Computed values

When Ba₂MnTcO₆ (Pmn2₁, #31) is calculated with r2SCAN+U, the largest atomic moment is 2.45 μB, the magnetisation is 0.00 T and the lead of parallel spins over the best other order is -242 meV per magnetic atom.
When Sc2Bi (P4/nmm) is calculated with r²SCAN, the volume is 24.6 Å³/atom.
When BaCa(CO3)2 (R3m) is calculated with r²SCAN, the net magnetic moment is 0.00 μB/atom.
We ran GGA-PBE on lanthanum platinum bismuthide (LaPtBi) (P-62m, #189) (no spin) and found that its density is 11.43 g/cm³, its cohesive energy is 5.01 eV/atom and its states at Fermi level is 0.57 per eV per atom.
We ran GGA-PBE on Gd₂PdZn (Fm-3m, #225) and found that its net magnetic moment is 0.00 μB/atom.
We ran GGA-PBE on Nb2MoB8 (C2/m) and found that its bulk modulus is 262 GPa.
When cubic double perovskite Ba₂YBiO₆ is calculated with GGA-PBE, the calculated band gap is 2.02 eV.
We ran r2SCAN+rVV10 on KAlS₂ (I-42d, #122) and found that its volume is 24.5 Å³/atom.
We ran r²SCAN on RbNa₂Au₃Te₃ (R-3c, #167) and found that its volume is 31.6 Å³/atom.
We ran r²SCAN on Fe₁₀B₃ (C2/c, #15) and found that its formation energy is -0.11 eV/atom.
We ran HSE on K₃Y₃Sb₄ (I-43d, #220) and found that its calculated band gap is 1.39 eV.
We ran r²SCAN on 10H-carborundum (P3m1, #156) and found that its density is 3.22 g/cm³, its energy above competing phases is -300 meV/atom and its cohesive energy is 6.44 eV/atom. Experiment gives SiC (phase not stated) a density of 3.21 g/cm³ (platelets) and a cohesive energy of 295 kcal/mol (four-coordinate structure).